According to TASK, a Ge dangling bond (backed by two O and one Ge) with B in place of the Ge near the interface of GeO2 on Ge(001) (model 2) (1.2 Å into the a-GeO$_2$ from interface 1) (remark: one site in one model; shallow levels aren't counted) has a charge state of lowest formation energy over the whole Ge band gap of 0.00 e.
According to PBE0-D3(BJ)//ωB97X-D3(BJ), the gas-phase abstraction Ru(CH2CHCH2)2(cod) + OH → Ru(cyclo[CH2CH2CHCHCH2CHCHCH])(CH2CHCH2)2 + H2O (cod: 1,5-cyclooctadiene) (remark: the same calculation in ωB97M-V missed its lab check on activation energies) has an activation enthalpy at 298 K relative to the separated reactants on the doublet surface of -19.5 kJ mol⁻¹.
According to HSE06 ΔSCF on r2SCAN+rVV10 geometries, a C atom (in C4H8O; bonded to 3 H and C) of reacted butanal (turned into C5H11O (with CH3 from the slab, on Si)) on amorphous SiO$_2$ (OSiMe3: 2.1 nm⁻², OH: 2.1 nm⁻²) (coverage 0.69 × 10¹⁴ cm⁻²) (remark: not checked against measurements; one small patch, and a learned potential made the glass; the surface is metastable, as it has a lower form; other products may be lower) has a core-level C 1s binding-energy shift (relative to C bonded to 3 H and C in gaseous butanal) of -1.28 eV.
According to r²SCAN, zinc-doped germanium (Fd-3m) with a substitutional dopant concentration of 6.8×10²⁰ cm⁻³ (1.56 at.%) (periodically repeated neutral dopants, lattice constants fixed at the undoped r2SCAN values, no SOC, L-point conduction band edge) (remark: not checked against measurements) has a scattering potential of the dopant for valence band holes (product of cell volume and r.m.s. matrix element, wave vector change 0.55 Å⁻¹, 0.38 eV from the band edge) of 120 eV Å³.
At the HISS + one-dimensional multiphonon theory with HSE06 coupling level, the $\mathrm{As_{N}}$–$\mathrm{N_{i}}$ complex in α-GaN (net magnetization 0 μB (q = +1), 1 μB (q = 0), metastable geometry for q = +1) (remark: the pair isn't bound at some charges; other routes probably dominate; such values missed their lab check badly, and real capture can be far faster) shows a direct multiphonon-emission cross section for valence-band hole capture at 300 K, q = 0 of 6.5e-22 cm².
According to HSE06, O on As's site next to a vacancy of As in zinc-blende GaAs [F-43m] (net spin 0 μB at charge 0 and 1 μB at charge -1) (remark: one charge is never the lowest (negative U); the same atoms are lower as another defect) has a total mass-weighted distortion ΔQ (0/-1) of 4.32 amu^½ Å and a ΔR$_{max}$ between charge states 0 and -1 of 0.43 Å.
According to HSE06 at r2SCAN's lattice, interstitial H next to interstitial H in alpha-quartz GeO2 [P3121] (charge 0, C2 symmetry) has a H–H bond length at the defect of 0.738 Å.
According to GGA-PBEsol, a cluster of 3 Ta atoms on a MoSe$_2$ monolayer (lowest-lying isomer found, unreacted with the support) (remark: the same calculation in r2SCAN+rVV10 missed its lab check; rests on an intact structure that is metastable against reacting with the surface) has a binding energy per atom relative to isolated adatoms (positive = bound) of 2.49 eV, a detachment energy of one atom to an isolated adatom of 4.88 eV, an energy per atom relative to the bulk metal of 3.59 eV and an average energy per atom needed to remove all atoms of the cluster from the surface to vacuum as free atoms of 5.34 eV.
At the DD-PBE0 on HSE06 geometries level, Mg on In's site next to a vacancy of P in zinc-blende InP [F-43m] (charge +1, spin 1/2, about C3v symmetry, nucleus: P with 4 In at 2.52 to 2.59 Å, 2.52 Å from the atom with the most spin, mean of 6 alike) (remark: this charge is never the stable one) shows a spin density integrated over the atom's Voronoi cell of 0.018 electrons.
At the HSE06 level, In on Zn's site next to a vacancy of Zn in zinc-blende ZnS [F-43m] (in the lowest form on its migration path) (remark: a rival form or path lies close; not checked against measurements) shows a relaxation volume for q = -1, E$_F$ at the VBM of 1.6 Å³ and a relaxation volume in charge state -1 with the Fermi level at the conduction band minimum of -8.6 Å³.
According to HSE06, the $\mathrm{N_{O}}$–$\mathrm{N_{O}}$ complex in rock-salt MgO (charge -1, spin 1/2, about D2h symmetry, nucleus: O with 6 Mg at 2.08 to 2.14 Å, 3.02 Å from the atom with the most spin, mean of 8 alike) has an isotropic hyperfine interaction with the oxygen-17 nucleus of -0.47 MHz, an A$_{dip}$(¹⁷O) (A∥ = A$_{iso}$ + 2A_dip) of -0.83 MHz, a ¹⁷O nuclear quadrupole coupling e²Qq/h of 0.21 MHz, a quadrupolar asymmetry parameter η$_Q$ of 0.56, a spin density integrated over the atom's Voronoi cell of 0.003 electrons and a local p-channel spin population (PAW-sphere projection) of 0.003 electrons.
At the r2SCAN+rVV10 level, the reaction MeOH → OMe* + H* (dissociative adsorption) on bare (001) surface of monoclinic WO$_3$ (surface supercell of 1.08 nm²) (remark: not checked against measurements) shows a binding energy before reaction (negative if bound) of -1.36 eV, an energy of the product relative to the separated reactants of -0.26 eV and an energy of the product at the best site found, relative to the separated reactants of -0.52 eV.
According to HISS, Cu replacing Ga near the interface of an amorphous Al$_2$O$_3$ layer on amorphous InGa$_3$Zn$_2$O$_8$ (d = 0.4 Å from interface 1 into a-InGa$_3$Zn$_2$O$_8$, local coordination 4 × O) (remark: one site in one model; a metastable level in HSE06) has a 0/-1 CTL referenced to the VBM of amorphous InGa$_3$Zn$_2$O$_8$ of 1.50 eV.
At the HSE06 level, V_Si near the Si$_2$N$_2$O/Si(001) interface (d = 0.9 Å into Si from interface 1, site coordinated by 2 N and 2 Si atoms) (remark: one site in one model) shows a net magnetic moment (spin only) in charge state -3 of 1 μ_B, a nearest N–N spacing across the vacancy for q = -3 of 2.93 Å and a maximum on-site spin moment from Hirshfeld partitioning, on Si, charge state -3 of 0.33 μ_B.
At the HSE06 on r2SCAN geometries level, an O atom (bonded to 3 In and 1 Ga; 3.15 Å from the defect) at interstitial H (charge -1; as a hydroxyl; nearest metals In at 2.5 Å, Ga at 2.7 Å, In at 2.8 Å, In at 2.8 Å and Ga at 2.9 Å) in amorphous In-Ga oxide (In:Ga = 2:1) (remark: such values missed their lab check; a learned potential made the glass; it may ionize in a larger cell; metals trap two of the electrons, and in HSE06 such forms are almost never as stable as charge +1; includes a lasting rearrangement of the glass) shows an oxygen-17 quadrupolar coupling C_Q of 2.64 MHz.
At the r²SCAN level, the oxygen vacancy with added sulfur near the interface between HfO$_2$ and (001) silicon (depth 0.3 Å into a-HfO$_2$ above interface 1, the upper Si(001) face) (remark: one site in one model; one charge is only metastable; the same calculation in HSE06 missed its lab check) shows an E$_t$ − E$_v$ (+1/0), Si of -0.12 eV.